single Pb atom adsorbed on monolayer 1T-ZrS2 by r2SCAN+rVV10 (remark: may depend on the cell and k-mesh) → d(ad–S), shortest, most stable site 2.69 angstrom, height above the topmost atom of the clean surface at the most stable adsorption site 1.67 angstrom, Bader charge in the most favourable adsorption site 1.08 e, abs(m_s) of the adatom from Hirshfeld partitioning, lowest-energy adsorption site 0.02 Bohr magnetons
bare (10-10)-oriented β-Si3N4 surface, N atom (in C2H6N; bonded to 2 C, and to Si of the surface) of reacted Hf(NMe2)4 (split into C6H17HfN3 (on N and Si), H (on N) and C2H6N (on Si)), areal coverage of 0.76 per square nanometer by r2SCAN ΔSCF on r2SCAN+rVV10 geometries (remark: its lab check passed, but had no case like this; other products may be lower) → E_B(N 1s) (adsorbate-free surface E_vac = 0, calibrated to one experimental line) 404.66 eV, nitrogen 1s core-electron binding energy shift (ΔCEBE) from the same level in the substrate 1.15 eV, ΔBE_initial(N 1s) vs. substrate peak 0.72 eV, final-state component of the N 1s CLS (referenced to the substrate line) 0.43 eV
unfunctionalized AlN(10-10), ordered monolayer of the phosphonic acid C2H7O3P (R-PO(OH)2 → RPO3H* + H*, R = ethyl, H* on a surface anion), grafting density 2.59 molecules/nm², 2 per simulation cell by BEEF-vdW on rev-vdW-DF2 geometries (remark: this kind of calculation missed its lab check; such changes were mostly too negative; protons moved, so the layer isn't quite the equation's product) → surface-dipole contribution to the work function change on coating (vacuum-level step, no band bending) 0.77 eV
freestanding (010)-oriented antipolar Pbca Hf0.5Zr0.5O2 thin film with a thickness of 6 cation layers, bare slab biaxially strained by +3%, Hf and Zr on alternating cation planes, indices based on a 10.0 × 5.2 × 5.1 Å unit cell by PBEsol on r2SCAN+rVV10 geometries (remark: not checked against measurements; it may have no barrier to the lower form; only metastable) → absolute value of the vacuum-level discontinuity across the film 0.03 eV